Simulation summary

* hydroxylated α-cristobalite SiO2(101) with 4.9 single silanols per nm², reaction O-Hf(C5H5)(NMe2)2* + H2O → O-Hf(NMe2)2(OH)* + CpH (co-reactant's ligand exchange; following O-H* + HfCp(NMe2)3 → O-Hf(C5H5)(NMe2)2* + HNMe2; the grafted Hf is bonded to one O of the surface), 1.63 nm² supercell: transition-state theory on HSE06-D3(BJ)//r2SCAN+rVV10 (remark: r2SCAN+rVV10 missed its lab check on barriers; a higher saddle may lie on the way) log k (base 10, s⁻¹) referenced to the adsorbed state, T = 300 °C 4.3, log k (base 10, s⁻¹) referenced to the adsorbed state, T = 400 °C 5.6
* (2×2)-O/Ru(0001) (0.25 ML, hcp hollow), Si atom (in C6H14NSi; bonded to N, and to O and 2 Ru of the surface) of reacted SiH3(NiPr2) (split into C6H14NSi (on O and Ru) and 3 × H (on Ru)), θ = 0.99 nm⁻²: RPBE ΔSCF on r2SCAN+rVV10 geometries (remark: its lab check passed, but had no case like this; other products may be lower) Si 2p3/2 BE (vs. EF, one-point calibration to experiment) 100.00 eV